Computed values

[RPBE on rescaled r2SCAN geometries] TaN [P-6m2], P at a vacancy trap on the Ta sublattice (remark: not checked against measurements; the small cell strains the interstitial, raising its energy): log10 of the vacancy concentration per host atom required to trap 50% of the P at 100 °C = -68.9, log10 of the vacancy concentration per host atom required to trap 50% of the P at 400 °C = -38.6, log10 of the vacancy concentration per host atom required to trap 50% of the P at 800 °C = -24.5
[r2SCAN+rVV10 on rescaled r2SCAN geometries] Ti [P63/mmc], P bound to a monovacancy (remark: not checked against measurements): log10 of the vacancy concentration per host atom required to trap 50% of the P at 100 °C = -43.4, log10 of the vacancy concentration per host atom required to trap 50% of the P at 400 °C = -24.4, log10 of the vacancy concentration per host atom required to trap 50% of the P at 800 °C = -15.6
[DFT-r2SCAN] TaC [Fm-3m], P trapped at a vacancy of Ta (remark: not checked against measurements; the small cell strains the interstitial, raising its energy): log10 of the vacancy concentration per host atom required to trap 50% of the P at 100 °C = -79.5, log10 of the vacancy concentration per host atom required to trap 50% of the P at 400 °C = -44.1, log10 of the vacancy concentration per host atom required to trap 50% of the P at 800 °C = -27.8